First-principles data

According to PBEsol, the (100) surface of H2InPO5 [P-1] (10.4 Å film) has an ionization potential (IP) of 6.79 eV.

According to SOGGA, As substituting for N (next to 3 Sc and 3 Zr) in Sc3Zr5N8 [R-3m] (1 in 16) (remark: doubtful: it includes the strain energy of another functional's geometry) has a substitutional energy of 4.65 eV.

According to rVV10, a sheet of Hf3S3Se2Te [R3] (1 layer) has a theoretical band gap of 0.57 eV.

At the BLYP level, the HfZrBi (0 0 1) surface [Pnma] (film thickness 14.2 Å) shows a mean density of states in a window of roughly ±0.2 eV centred on E_F of 0.938 states/eV per atom.

According to rMS-RPBEl, NiTi [P21/m] (remark: doubtful: it includes the strain energy of another functional's geometry) has an E_form of -0.43 eV per atom. In the lab, NiTi (phase not stated) shows a formation enthalpy of -67.8 kJ/mol (298 K).

At the HSE06 level, a substitutional sulfur impurity at the tellurium site in BeCu2SnTe4 [I-4] (1 of 16 replaced) shows a theoretical maximum gap around the Fermi energy of 0.887 eV and a theoretical HOMO-LUMO energy gap ΔE_HL of 0.887 eV.

According to r2SCAN, the BaIrIn2 (11-20) surface [R3m] (film thickness 4.7 Å) has an average nearest-neighbor distance of 2.783 angstrom, a distance between the top and bottom atomic planes of the slab of 3.289 angstrom and a smallest interatomic separation of 2.635 angstrom.

According to OFR2, Sc3Pt2Au [P4/mmm] (remark: doubtful: the average over energy may be far from the value at the Fermi level itself, and can even change the other way) has a mean density of states in a window of roughly ±0.4 eV centred on E_F of 0.621 states/eV per atom.

At the BEEF-vdW level, a substitutional platinum impurity at the iridium site in Ru4Ir [R-3m] (1 of 7 replaced) shows a mean density of states in a window of roughly ±0.4 eV centred on E_F of 1.043 states/eV per atom.

At the HSEsol level, a substitutional hafnium impurity at the tantalum site (site 2 of 2) in Ta3Ti2VC6 [P-1] (1 of 6 replaced) shows a mean density of states in a window of roughly ±0.4 eV centred on E_F of 0.257 states/eV per atom.

According to r2SCAN-L, a free-standing 2D crystal of ZrGeSeTe3 [Cmc21] (2 layers thick) has an electron affinity (EA) of 3.94 eV.

According to SCAN+rVV10, ordered K0.4Li0.6Br [C2/m] (remark: doubtful: it includes the strain energy of another functional's geometry) has an E_form of -1.98 eV per atom.

According to HSE06, Pb substituting for Ga (site 1 of 2) in In3GaAs4 [Cm] (1 in 6) (remark: doubtful) has a total magnetization of the cell of 0.496 μB and a maximum local spin moment of 0.031 μB.

At the r2SCAN level, Sr substituting for Ba in BaPdTe [P63/mmc] (1 in 8) shows a substitutional energy of 0.27 eV.

At the r2SCAN level, the BaGeOsO6 (11-20) surface [P312] (film thickness 10.3 Å) shows a theoretical lowest direct band-gap energy E_dir of 0.656 eV.

At the LDA level, the KCuH2 (1 1 0) surface [C2/m] (film thickness 16.6 Å) (remark: doubtful: it includes the strain energy of another functional's geometry) shows a surface energy per unit area of 0.69 J/m2.